First-principles data

[r²SCAN] C2 Mo1 Si1 (P6_3mc): D(E) averaged from about 0.2 eV below to about 0.2 eV above EF = 0.310 states/eV per atom